DFT results

formula & symmetry & case & functional & result \\
\hline
tetragonal LaCuAl$_3$ & I4mm & (1 0 0) slab, t$_{film}$ = 4.3 Å & PET-MAD-S 1.6 (machine-learned potential) & surface energy 1.34 J/m² \\
cubic PtNiSi & F$\bar{4}$3m & - & PBE & lowest optical phonon at the zone centre (negative if imaginary) 197.0 cm⁻¹ \\